Computed values

Task: estimate the optB86b-vdW result for Zr3C2N (P6322) (remark: doubtful: it includes the strain energy of another functional's geometry).
Answer: energy of mixing from ZrN and ZrC in the P63/mmc structure 18.00 meV/atom